When AgCuIn [I4mm] is calculated with PET-MAD-S 1.6 (machine-learned potential), the ΔH_f is 0.03 eV per atom.
When ordered AlP0.4Sb0.6 [Imm2] is calculated with PET-MAD-S 1.6 (machine-learned potential), the ΔH_f is -0.39 eV per atom.
When Hf2VSe4Te2 [P3m1] is calculated with optB88-vdW (remark: doubtful: it includes the strain energy of another functional's geometry), the ΔH_f is -0.98 eV per atom.
When ordered Mg0.25Cd0.75Se0.25Te0.5S0.25 [Pm] is calculated with WC, the ΔH_f is -0.55 eV per atom.
We ran r2SCAN+D4 on ZnIn2Te4 [R3m] and found that its ΔH_f is -0.40 eV per atom.
When NiRu3Cu8 [P-3m1] is calculated with DFT (PBEsol), the ΔH_f is 0.15 eV per atom.
We ran AM05 on Cu3TaSe3Te [R3m] and found that its ΔH_f is -0.42 eV per atom.
We ran r2SCAN+rVV10 on Pb2ZnO2Br2 [C2/m] and found that its ΔH_f is -1.41 eV per atom.
We ran r2SCAN meta-GGA on HfMoN [P4/nmm] and found that its ΔH_f is -1.28 eV per atom.
We ran DFT (PBEsol) on CaAuGaAl2 [I4mm] and found that its ΔH_f is -0.58 eV per atom.
We ran optB86b-vdW on In3Al3P5Sb [P3m1] (remark: doubtful: it includes the strain energy of another functional's geometry) and found that its ΔH_f is -0.30 eV per atom.
When FrAg3S2 [P-3m1] is calculated with DFT (PBEsol), the ΔH_f is -0.41 eV per atom.
We ran RPA@r2SCAN on HfAuZn2 [Fm-3m] and found that its ΔH_f is -0.17 eV per atom.
We ran r2SCAN meta-GGA on YHf2N3 [P-3m1] (remark: doubtful: two programs disagree under PBEsol) and found that its ΔH_f is -1.95 eV per atom.
When AlAs [P4_2/mnm] is calculated with SCAN+rVV10, the ΔH_f is -0.50 eV per atom. Measurements on AlAs (F-43m) find a formation enthalpy of -27.8 kcal/mol (298 K).
When Sc2CrN3 [I4/mmm] is calculated with HSE06 hybrid DFT (remark: not the ground state), the ΔH_f is -1.61 eV per atom.